## Pu(OH)₂Cl (space group P2₁/m)
r²SCAN+U results
magnitude of the spin contribution to the plutonium magnetic moment in the presence of SOC: 4.32 μ_B

## MnZr₄(PO₄)₆ (space group R-3)
r²SCAN+U shifted to the HSE06 gap results
E_onset (direct absorption, α = 1/μm): 6.06 eV
calculated absorption threshold measured from the band-gap energy: 0.34 eV
E_onset (direct absorption, α = 10/μm): 6.49 eV
absorption coefficient at 589 nm from direct transitions: 0.00 per μm
limiting efficiency of a 0.5-micrometre-thick solar cell based on the direct absorption spectrum: 0.0 %

## K₃Na₂SnP₃ (space group Cmce)
r²SCAN+rVV10 results
K/G: 1.75
longitudinal wave speed c_L: 4.24 km s⁻¹
transverse acoustic velocity: 2.42 km s⁻¹
Debye-averaged speed of sound: 2.68 km s⁻¹
Debye temperature θ_D: 266 K
κ_L,min: 0.56 W/mK

## BaAuZn (space group P6₃/mmc)
r2SCAN results
position of the reflectivity dip: 660 nm
reflectivity at the bottom of the spectral dip: 57 %

## Sm-type terbium metal
r2SCAN results
Tb 5d partial density of states at the Fermi level per eV per Tb atom: 0.76

## Zr₃Au₂Zn₄ (space group C2/m)
r2SCAN results
remark: metallic, and in good metals electrons carry most of the heat
K/G: 2.33
longitudinal wave speed c_L: 4.41 km s⁻¹
transverse acoustic velocity: 2.30 km s⁻¹
Debye-averaged speed of sound: 2.58 km s⁻¹
Debye temperature θ_D: 296 K
κ_L,min: 0.75 W/mK

## Sr₂Ag₂In (space group C2/c)
r2SCAN results
density of states at the Fermi level: 0.62 per eV per atom

## Y₂CoNi₃As₄ (space group P-4m2)
r2SCAN results
J_s: 0.11 T
spin polarization P at the Fermi energy: 35 %

## Fe₂Co (space group Cmmm)
r2SCAN results
volume-specific absorption cross-section σ_abs/V of a small sphere in H₂O (400–700 nm): 15 μm²/μm³
volume-specific absorption cross-section σ_abs/V of a small sphere in H₂O (700–1350 nm): 5.6 μm²/μm³

## Sc₄CuAu₃ (space group R-3m)
r2SCAN results
electric field gradient V_zz at Cu: -0.16 ×10²¹ V/m²
(V_xx − V_yy)/V_zz at the Cu site: 0.00
unsigned quadrupole coupling constant (QCC) of Cu: 0.835 MHz
highest nuclear quadrupole resonance frequency of copper: 0.418 MHz

## Ta₆Nb₃Au (space group P2₁/m)
r2SCAN results
atomic volume: 17.9 Å³/atom

## KPb₂SbCl₈ (space group P2/m)
HSE06 results
calculated band-gap energy: 3.10 eV

## Sr6PtSb2 (space group P-62m)
r²SCAN+rVV10 results
net spin magnetisation including spin-orbit coupling: 0.77 μB per formula unit

## LaNiRhGaSb (space group P4/nmm)
r2SCAN results
volume-specific absorption cross-section σ_abs/V of a small sphere in H₂O (400–700 nm): 20 μm²/μm³
volume-specific absorption cross-section σ_abs/V of a small sphere in H₂O (700–1350 nm): 6.6 μm²/μm³

## K₆I₅Br (space group C2/m)
r²SCAN+rVV10 results
valence-band hole effective mass at an angle of 3° to a: 2.5 m0
hole effective mass along the b axis: 2.6 m0
hole mass 3° off the ab-plane normal: 3.1 m0

## yttrium(III) sulfide (Y₂S₃) (space group Pnma)
r2SCAN results
bulk modulus K: 83 GPa

## TbPtGe₂ (space group Immm)
r2SCAN results
number of 4p electrons per germanium atom in filled states: 2.8
occupied Ge 4p band center relative to the Fermi level: -3.75 eV

## Sc₄Fe₃Ga₁₆ (space group P4/mmm)
r2SCAN results
net magnetization: 0.00 μ_B/atom

## K₂Cu₂MnTe₄ (space group C2/m)
r²SCAN+rVV10 results
Cu atomic magnetic moment μ(Cu): -0.05 μ_B
Mn atomic magnetic moment μ(Mn): 4.10 μ_B

## cesium hexafluoroosmate(IV) (Cs₂OsF₆) (space group P-3m1)
r2SCAN results
electric field gradient V_zz at Cs: -1.75 ×10²¹ V/m²
(V_xx − V_yy)/V_zz at the Cs site: 0.81
unsigned quadrupole coupling constant (QCC) of Cs: 0.146 MHz
highest nuclear quadrupole resonance frequency of cesium: 0.029 MHz
electric field gradient V_zz at F: 13.9 ×10²¹ V/m²
(V_xx − V_yy)/V_zz at the F site: 0.36

## Hf4TiRu5 (space group P4/mmm)
r2SCAN results
Re(ε) at 633 nm: 12
imaginary permittivity ε″ at 633 nm: 26

## BaLa₄In₅ (space group P4/mmm)
r2SCAN results
density of states at the Fermi level: 0.55 per eV per atom

## PZT 50/50 (Pb₂ZrTiO₆) (space group P4mm)
r2SCAN results
electric field gradient V_zz at Ti: 1.99 ×10²¹ V/m²
(V_xx − V_yy)/V_zz at the Ti site: 0.00
unsigned quadrupole coupling constant (QCC) of Ti: 11.9 MHz
highest nuclear quadrupole resonance frequency of titanium: 2.55 MHz

## Fe4Ni15As (space group P4/mmm)
r2SCAN results
J_s: 1.21 T
spin polarization P at the Fermi energy: -54 %

## Rb₂NaMgBr₅ (space group Cmc2₁)
r²SCAN+rVV10 results
electric field gradient V_zz at Na: -1.26 ×10²¹ V/m²
(V_xx − V_yy)/V_zz at the Na site: 0.76
unsigned quadrupole coupling constant (QCC) of Na: 3.17 MHz
highest nuclear quadrupole resonance frequency of sodium: 1.73 MHz
electric field gradient V_zz at Mg: -0.89 ×10²¹ V/m²
(V_xx − V_yy)/V_zz at the Mg site: 0.65

## CaCu₆Ga₂ (space group P4/mmm)
r2SCAN results
electric field gradient V_zz at Ca: -0.03 ×10²¹ V/m²

## BaDyCuTe₃ (space group Cmcm)
r²SCAN+rVV10 results
K/G: 1.95
longitudinal wave speed c_L: 3.26 km s⁻¹
transverse acoustic velocity: 1.80 km s⁻¹
Debye-averaged speed of sound: 2.01 km s⁻¹
Debye temperature θ_D: 191 K
κ_L,min: 0.39 W/mK

## Sr₂InGa (space group P2₁/m)
r2SCAN results
C46: -1.2 GPa

## Tl₃U₃TcS₈ (space group R-3m)
HSE06 results
calculated band-gap energy: 0.00 eV

## SrVSeO₆ (space group P-31c)
r2SCAN results
mean Bader basin volume V_Bader of Sr: 17.5 Å3
mean Bader basin volume V_Bader of V: 6.8 Å3
mean Bader basin volume V_Bader of Se: 6.5 Å3
mean Bader basin volume V_Bader of O: 14.1 Å3

## Ba₂CuGe (space group R3m)
r²SCAN+rVV10 results
average QTAIM charge of Ba: 0.83 e
average QTAIM charge of Cu: -0.42 e
average QTAIM charge of Ge: -1.23 e

## Ca₂GaSi (space group Amm2)
r2SCAN results
bandwidth of hyperbolic dispersion: 0.38 eV
avg. Im ε_inter for λ from 800 to 2500 nm: 7.1